Compound  Space group  Theory  Remark  Formation energy referenced to the P4/mmm phases of InBi and GaBi [meV/atom]
In₂GaBi₃  P2/m, No. 10  PBEsol  doubtful  6.332